Computed values

| Compound | Space group | Case | Method | Result |
|---|---|---|---|---|
| SnHf2SiO8 | Cmmm | - | GW (G₀W₀@r2SCAN) | computed min. direct gap 3.990 eV |
| SrPbSn2O6 | Imm2 | - | hybrid DFT (HSE06) | computed min. direct gap 3.789 eV |
| InGa3Te3Se | P3m1 | - | HSE06+D3 | computed min. direct gap 1.300 eV |
| GaAl2P2Sb | I-4m2 | -3.6% uniaxial strain along [001], other dimensions held | hybrid DFT (HSE06) | computed min. direct gap 1.651 eV |
| 3R-moly disulfide | R3m | -1.6% biaxial strain in the (0001) plane | B1WC | computed min. direct gap 2.695 eV |
| Ra2YBiO6 | C2/m | - | hybrid DFT (HSE06) | computed min. direct gap 3.646 eV |
| BaMgAg2V2O8 | P-3 | +0.75% uniaxial strain along [1-100] | hybrid DFT (HSE06) | computed min. direct gap 4.679 eV; E_strained − E_unstrained 0.235 meV atom⁻¹; applied uniaxial stress (σ > 0 for tension) 0.750 GPa |
| PdSe2Br6 | P-1 | at 3 GPa | TASK | computed min. direct gap 1.383 eV |
| H2HgNCl | Pmma | +0.5% uniaxial strain along [010] | evGW@r2SCAN | computed min. direct gap 5.620 eV |
| RbCdP | P-6m2 | - | hybrid DFT (HSE06) | computed min. direct gap 0.907 eV |
| Lu3InC2F4 | Cm | - | hybrid DFT (HSE06) | computed min. direct gap 2.322 eV |
| ordered Cd0.6Hg0.4S | I-4m2 | - | DFT-PBEsol | computed min. direct gap 0.293 eV |